When LiAuBi2Se4 (space group P2/m) is calculated with DFT-r2SCAN, the DOS near E_F (about ±0.2 eV) is 0.089 states/eV per atom. We ran DFT-HSE06 on TiTaMo5 (space group Fmm2) and found that its DOS near E_F (about ±0.2 eV) is 0.632 states/eV per atom. When Co3Ni3Cu (space group Cm) (on the lattice of Co3Pt3Cu) is calculated with DFT-PBEsol, the DOS near E_F (about ±0.2 eV) is 1.358 states/eV per atom, the spin polarization ratio near the Fermi energy is -73.92 % and the largest on-site spin moment is 1.878 μ_B. When Ca6Cd2N (space group Fm-3m) is calculated with AM05 (remark: doubtful), the DOS near E_F (about ±0.2 eV) is 0.818 states/eV per atom. We ran DFT-HSE06 on NiCu5Sn2 (space group Pmm2) (with the lattice vectors of AgCu5Sn2) and found that its DOS near E_F (about ±0.2 eV) is 0.267 states/eV per atom. We ran rev-vdW-DF2 on Zr2VSSe5 (space group P3m1) and found that its DOS near E_F (about ±0.2 eV) is 0.403 states/eV per atom, its spin polarization ratio near the Fermi energy is 66.38 % and its largest on-site spin moment is 1.276 μ_B. We ran OFR2 on Hf2Al2C3 (space group C2/m) and found that its DOS near E_F (about ±0.2 eV) is 0.269 states/eV per atom. We ran DFT-r2SCAN on Fe2PtNi5 (space group Cmmm) (under biaxial strain of +1.5% in the (001) plane) and found that its DOS near E_F (about ±0.2 eV) is 0.609 states/eV per atom, its spin polarization ratio near the Fermi energy is -53.85 % and its largest on-site spin moment is 3.232 μ_B.